GeAsSe in Pnna, orthorhombic, H substituting for Se, at the chemical-potential limit giving the lowest formation energy, Δμ(H) = -0.71 eV, Δμ(Se) = -0.5 eV (elemental references) by r²SCAN+rVV10 with HSE06 band edges (remark: not checked against measurements) -> formation energy with Fermi level at valence band top (charge +1) 1.27 eV, formation energy with Fermi level at valence band top (charge 0) 2.24 eV, formation energy with Fermi level at valence band top (charge -1) 3.50 eV, formation energy with Fermi level in mid gap 2.24 eV
BCl3* → BCl2* + Cl* on Cu(111) by optB88-vdW//rev-vdW-DF2 (remark: not checked against measurements) -> reaction energy (each species adsorbed separately) -0.28 eV
amorphous In-Ga-Zn oxide (In:Ga:Zn = 1:1:4), In atom (neighbours O at 2.09, 2.11, 2.12, 2.13 and 2.21 Å; nearest metal Zn at 2.98 Å; 3.13 Å from the defect) at interstitial H (charge 0; as H on metal; nearest metals Zn at 1.8 Å, Zn at 1.8 Å, Ga at 3.1 Å, In at 3.1 Å and Zn at 3.2 Å) by DFT (r2SCAN) (remark: a learned potential made the glass; the structure isn't a minimum in HSE06; this form is never the stable one in HSE06) -> net s spin on the atom (in its PAW sphere) -0.002 electrons, net p spin on the atom (in its PAW sphere) -0.002 electrons, net d spin on the atom (in its PAW sphere) 0.000 electrons
Si dangling bond (backed by two O and one Si) with P in place of the Si near the interface of SiO2 on Si(110), d_int = 1.4 Å (in a-SiO2, from interface #1) by hybrid DFT (HSE06) (remark: one site in one model; this method missed its lab check) -> isotropic P-31 hyperfine coupling of the atom with the most spin (charge state +1) 927.5 MHz